With B3LYP-D4/C-PCM with no outer waters, we obtain for [TeCl6]2− in water (octahedral, singlet) a Te-Cl distance of 2.599 angstrom.